Q: What does r²SCAN give for Sc2AgCd (Pmma)?
A: The near-Fermi-level density of states (DOS, window half-width ≈ 0.4 eV) is 0.840 states/eV per atom.

Q: What does WC give for Ti6Ru7Al16 (Fm-3m, No. 225)?
A: The near-Fermi-level density of states (DOS, window half-width ≈ 0.4 eV) is 0.765 states/eV per atom.

Task: estimate the r2SCAN+rVV10 result for LiIrF6 (R-3).
Answer: near-Fermi-level density of states (DOS, window half-width ≈ 0.4 eV) 0.421 states/eV per atom, spin polarisation of the electronic states near the Fermi level -99.64 % and largest local magnetic moment (spin contribution) 1.036 μB

Task: estimate the GGA-PBEsol result for Sn_Sb (site 2 of 3) in La2AuSb4 (P-4m2, No. 115) (12.5% Sn-doped) (remark: doubtful).
Answer: near-Fermi-level density of states (DOS, window half-width ≈ 0.4 eV) 0.454 states/eV per atom